{"compound": "Ca2PtPdSn4", "space_group": "Amm2, #38", "system": "Au substituting for Pd, 1 in 4", "method": "r²SCAN+SOC", "near-Fermi-level density of states (DOS, window half-width ≈ 0.4 eV) [states/eV per atom]": 0.307}
{"compound": "Sr2Ga3", "space_group": "Fdd2, #43", "system": "Al substituting for Ga (10-fold site), 1 in 18", "method": "r²SCAN", "near-Fermi-level density of states (DOS, window half-width ≈ 0.4 eV) [states/eV per atom]": 0.479}
{"compound": "Ba4ZnIn2", "space_group": "I4/mmm, #139", "system": "Al substituting for In, 1 in 8", "method": "PBEsol", "near-Fermi-level density of states (DOS, window half-width ≈ 0.4 eV) [states/eV per atom]": 0.917}
{"compound": "Ca2PtAl3", "space_group": "R-3m, #166", "method": "LDA", "near-Fermi-level density of states (DOS, window half-width ≈ 0.4 eV) [states/eV per atom]": 0.478}
{"compound": "Ta3Ir", "space_group": "Pm-3n, #223", "method": "vdW-DF-C09", "near-Fermi-level density of states (DOS, window half-width ≈ 0.4 eV) [states/eV per atom]": 0.569}
{"compound": "Fe2Sn3Pb", "space_group": "Fmm2, #42", "method": "r²SCAN", "near-Fermi-level density of states (DOS, window half-width ≈ 0.4 eV) [states/eV per atom]": 0.579, "spin polarisation of the electronic states near the Fermi level [%]": -28.67, "highest spin moment of any atom [μ_B]": 2.644}
{"compound": "HfIr6Si4", "space_group": "P-6m2, #187", "system": "neutral Ir vacancy (11-fold site), 33-atom cell", "method": "HSE06", "near-Fermi-level density of states (DOS, window half-width ≈ 0.4 eV) [states/eV per atom]": 0.228}
{"compound": "MgRh6SiAs3", "space_group": "P-6m2, #187", "method": "PBEsol", "near-Fermi-level density of states (DOS, window half-width ≈ 0.4 eV) [states/eV per atom]": 0.453, "shear modulus (VRH average) [GPa]": 68.76, "VRH-averaged elastic modulus E [GPa]": 185.4, "second-order elastic constant C11 [GPa]": 314.8, "second-order elastic constant C12 [GPa]": 151.4, "second-order elastic constant C13 [GPa]": 162.7}